{"compound": "ZrVMo", "space_group": "Imma", "method": "DFT-r2SCAN", "bulk modulus B [GPa]": 166}
{"compound": "Y10In3Bi3", "space_group": "#189", "method": "DFT-r2SCAN", "bulk modulus B [GPa]": 61}
{"compound": "YB3O6", "space_group": "#72", "method": "DFT-r2SCAN", "bulk modulus B [GPa]": 155}
{"compound": "Ba2Ag3Zn4Sn", "space_group": "#115", "method": "DFT-r2SCAN", "bulk modulus B [GPa]": 51}